{"formula": "orthorhombic Ni2YbLa2", "sg": "Cmmm", "xc": "r²SCAN", "crystallographic density D_x [g/cc]": 7.41, "formation energy with respect to competing phases [meV/atom]": 14, "E_coh [eV/atom]": 4.06, "electronic DOS g(E_F) [per eV per atom]": 0.89}
{"formula": "Sn5AsSe4", "sg": "I4/m", "xc": "r²SCAN", "crystallographic density D_x [g/cc]": 6.18, "E_coh [eV/atom]": 3.25, "electronic DOS g(E_F) [per eV per atom]": 0.306}